Calculated properties

We ran DD-RSH-CAM on the Ir_Zn defect in Zn₄SeS₃ (P4̄3m, No. 215) (alloy with an ordered atomic arrangement) and found that its distance between Ir and its nearest neighbor S in the +2 charge state is 2.23 angstrom, its Ir off-site displacement, q = +2 is 0.14 angstrom, its distance between Ir and its nearest neighbor S in the +1 charge state is 2.29 angstrom, its Ir off-site displacement, q = +1 is 0.09 angstrom, its distance between Ir and its nearest neighbor S in the 0 charge state is 2.36 angstrom and its Ir off-site displacement, q = 0 is 0.04 angstrom.